{"compound": "fluorine interstitial defect in a-In-Ga-O, In/Ga = 1/2", "system": "site occupied as fluoride at defect charge -1, F shared by two Ga cations 2.01 and 2.05 Å away, electron chemical potential at the CBM, ½F2 reference state", "method": "DD-PBE0", "remark": "a learned potential made the glass; not checked against measurements; one site in one model", "formation energy of the defect in the -1 charge state [eV]": -3.72}
{"compound": "a-InGaZnO (In:Ga:Zn = 1:3:6)", "system": "Ga atom (neighbours O at 1.84, 1.85 and 1.86 Å; nearest metal Zn at 2.62 Å; 3.08 Å from the defect) with the most spin in its sphere at an O vacancy holding one H (charge 0; as H on metal; the missing O was bonded to 2 Ga and 2 Zn; nearest metals Zn at 1.8 Å, Zn at 2.2 Å, Ga at 2.7 Å, Ga at 3.1 Å and Ga at 3.4 Å)", "method": "r2SCAN meta-GGA", "remark": "not checked against measurements; a learned potential made the glass; this method's Ga and In couplings were 30 to 70% too small in two measured radicals; the isotropic part lacks core polarization; this form is never the stable one in HSE06", "Ga-69 isotropic HFCC [MHz]": 2170, "⁶⁹Ga hyperfine tensor principal component with the smallest absolute value [MHz]": 2102, "principal ⁶⁹Ga HFCC (middle in magnitude) [MHz]": 2104, "largest-magnitude principal component of the gallium-69 hyperfine interaction [MHz]": 2303}
{"compound": "Ni2Ga3", "space_group": "P-3m1", "system": "r2SCAN structure", "method": "r2SCAN meta-GGA", "ballistic conductance per unit area across the (0001) plane [×10¹⁵ S/m²]": 0.463, "ballistic conductance per unit area across the (10-10) plane [×10¹⁵ S/m²]": 0.609, "ballistic conductance per unit area across the (11-20) plane [×10¹⁵ S/m²]": 0.598, "ballistic conductance per unit area across the (10-11) plane [×10¹⁵ S/m²]": 0.578}
{"compound": "SiCl3N(CH3)2 adsorbed on Co/Si-terminated CoSi2(110)", "method": "r2SCAN+rVV10//rev-vdW-DF2", "remark": "the same calculation in rev-vdW-DF2 missed its lab check", "adsorption energy (negative values indicate binding) [eV]": -0.80, "E_f vs. CH4(g), NH3(g), SiH4(g), HCl(g) and H2(g) [eV]": -1.81}
{"compound": "F_O in amorphous In-Ga-Zn-O (In:Ga:Zn = 5:1:3)", "method": "HISS", "remark": "a learned potential made the glass; not checked against measurements; the sites that gave a value needn't be typical", "standard deviation over sites of the reaction energy for filling the O vacancy from ½F2 (charge 0 when empty, +1 when filled, Fermi level at the CBM) [eV]": 0.46, "standard deviation over sites of the reaction energy for filling the O vacancy from ½F2 (charge +2 when empty, +1 when filled, Fermi level at the CBM) [eV]": 0.29}
{"compound": "monoclinic HfO2", "space_group": "P21/c", "system": "Rh on Hf's site, charge -1, atom: Hf with 7 O at 2.06 to 2.24 Å, 3.8 Å from the defect", "method": "r2SCAN meta-GGA", "ground-state q_Bader(Hf) [e]": 2.64, "change in Hf Bader charge relative to the perfect crystal [e]": -0.01}
{"compound": "otherwise clean Al0.5Ga0.5N(10-10) surface", "system": "reaction H* + H* → H2(g) (recombinative desorption) at two bonded surface atoms (Ga-H and N-H), 1.27 nm² surface cell", "method": "r2SCAN+rVV10", "remark": "one random arrangement of the alloy", "ΔZPE‡ [eV]": -0.15, "zero-point vibrational energy (ZPVE) correction to the reaction energy for forming the separated products [eV]": -0.23}
{"compound": "[Ga(H2O)6]^3+ + CH4N2O <=> [Ga(CH4N2O)(H2O)5]^3+ + H2O (aqueous)", "system": "ligand, in any protonation state: urea", "method": "ωB97M-V/SMD//B3LYP-D4 with 12 explicit outer waters plus a DLPNO-CCSD(T) correction found without them", "remark": "the same calculation in ωB97M-V/SMD missed its lab check; the method's mean absolute error on like measurements is 2.3 log units", "decadic logarithm of the complexation constant at 25 °C": -0.8}